Computed values

Task: estimate the the study of adsorption in HSE06 (starting from r²SCAN's structures) result for the (001) surface of stannite CuZn2GaSe4 (I-42m) (slab: large).
Answer: HSE06 adsorption energy of CO -0.10 eV

Q: What does the study of adsorption in HSE06 (starting from r²SCAN's structures) give for the (001) face of GeSe4Zn2 (I-4) (slab: large)?
A: The HSE06 adsorption energy of CO is -0.29 eV.

Task: estimate the the study of adsorption in HSE06 (starting from r²SCAN's structures) result for the (110) face of chalcopyrite copper aluminum disulfide (I-42d).
Answer: HSE06 adsorption energy of CO -0.49 eV

Q: What does the study of adsorption in HSE06 (starting from r²SCAN's structures) give for the (102) face of AsPSnZn (I2_12_12_1) (slab: large)?
A: The HSE06 adsorption energy of CO is -0.25 eV.

Task: estimate the the study of adsorption in HSE06 (starting from r²SCAN+rVV10's structures) result for the (100) face of As5Ba8Cl (I-4).
Answer: HSE06 adsorption energy of CO -0.54 eV

Q: What does the study of adsorption in HSE06 (starting from r²SCAN's structures) give for the (110) face of CsCl-type RuTi?
A: The HSE06 adsorption energy of CO is -2.316 eV.

Q: What does the study of adsorption in HSE06 (starting from r²SCAN+rVV10's structures) give for the (010) face of S3SiTl2 (P-1)?
A: The HSE06 adsorption energy of CO is -0.03 eV.

Q: What does the study of adsorption in HSE06 (starting from r²SCAN's structures) give for the (010) surface of PbZn2GeN4 (Pmn21)?
A: The HSE06 adsorption energy of CO is -1.37 eV.

Q: What does the study of adsorption in HSE06 (starting from r²SCAN+rVV10's structures) give for the (0001) face of tetradymite-type Bi2SeTe2?
A: The HSE06 adsorption energy of CO is 0.01 eV.

Q: What does the study of adsorption in HSE06 (starting from r²SCAN+rVV10's structures) give for the (0001) surface of Ge3Te4 (R-3m) (slab: large)?
A: The HSE06 adsorption energy of CO is 0.01 eV.

Q: What does the study of adsorption in HSE06 (starting from r²SCAN+rVV10's structures) give for the (001) face of AlAs3Ba3 (Cmce)?
A: The HSE06 adsorption energy of CO is -0.25 eV.

Task: estimate the the study of adsorption in HSE06 (starting from r²SCAN's structures) result for the (001) face of Cu3La2Pd4 (C2/m) (slab: large).
Answer: HSE06 adsorption energy of CO -1.091 eV

Task: estimate the the study of adsorption in HSE06 (starting from r²SCAN's structures) result for the (100) face of BeCu2SnTe4 (I-4) (slab: large).
Answer: HSE06 adsorption energy of CO -0.51 eV

Q: What does the study of adsorption in HSE06 (starting from r²SCAN's structures) give for the (131) face of B3TaTi (Cmcm)?
A: The HSE06 adsorption energy of CO is -2.021 eV.

Task: estimate the the study of adsorption in HSE06 (starting from r²SCAN's structures) result for the (110) face of Ag2CdTh (Fm-3m).
Answer: HSE06 adsorption energy of CO -1.99 eV

Q: What does the study of adsorption in HSE06 (starting from r²SCAN+rVV10's structures) give for the (010) face of GaInS3 (Cmc2_1)?
A: The HSE06 adsorption energy of CO is 0.00 eV.

Task: estimate the the study of adsorption in HSE06 (starting from r²SCAN+rVV10's structures) result for the (100) face of In2Se4Te (I4/m).
Answer: HSE06 adsorption energy of CO -0.08 eV

Task: estimate the the study of adsorption in HSE06 (starting from r²SCAN+rVV10's structures) result for the (0001) face of GeSb4Se7 (P-3m1).
Answer: HSE06 adsorption energy of CO -0.03 eV

Q: What does the study of adsorption in HSE06 (starting from r²SCAN+rVV10's structures) give for the (10-1) face of AgGe3Te4 (Pm) (remark: on one of two sides that nearly tie)?
A: The HSE06 adsorption energy of CO is 0.02 eV.

Task: estimate the the study of adsorption in HSE06 (starting from r²SCAN+rVV10's structures) result for the (11-20) surface of BiScTe3 (R3m).
Answer: HSE06 adsorption energy of CO -0.63 eV

Q: What does the study of adsorption in HSE06 (starting from r²SCAN+rVV10's structures) give for the (101) surface of Ag2HgGeTe2S2 (C2) (slab: large)?
A: The HSE06 adsorption energy of CO is -0.17 eV.

Task: estimate the the study of adsorption in HSE06 (starting from r²SCAN+rVV10's structures) result for the (100) face of SSb2Se2 (Pnma) (slab: large).
Answer: HSE06 adsorption energy of CO -0.01 eV

Task: estimate the the study of adsorption in HSE06 (starting from r²SCAN+rVV10's structures) result for the (0001) face of silicon telluride (Si2Te3) (P-31m).
Answer: HSE06 adsorption energy of CO 0.03 eV

Task: estimate the the study of adsorption in HSE06 (starting from r²SCAN's structures) result for the (010) face of zirconium molybdate (ZrMo2O8) (Pmn2_1).
Answer: HSE06 adsorption energy of CO -0.47 eV